Simulation summary

reaction AlH3(N(CH3)3)* → AlH3* + N(CH3)3* on Ru(0001) precovered with 13.8 Al per nm², 1.02 nm² cell | RPBE//rev-vdW-DF2 (remark: the surface itself rearranges; no saddle, as the path falls straight to the products) | apparent barrier along the proposed path, referenced to the gas-phase reactant 0.06 eV